DFT results

Q: What does optB88-vdW give for MoTiPb2O6 (space group Fm-3m, cubic)?
A: The mean atomic volume is 12.7 A^3/atom.

Q: What does PET-OMAD-S (machine-learned potential) give for SnGe6Si (space group Cm) (+3% biaxial strain in the (001) plane)?
A: The mean atomic volume is 24.7 A^3/atom.

Task: estimate the PET-OMat-S (machine-learned potential) result for Ti4CaSrBa2O12 (space group I4/mmm, tetragonal) ((110) plane strained biaxially by -2%).
Answer: mean atomic volume 12.3 A^3/atom

Q: What does GFN1-xTB (tight binding) give for B2NP (space group Cmm2, orthorhombic)?
A: The mean atomic volume is 12.7 A^3/atom.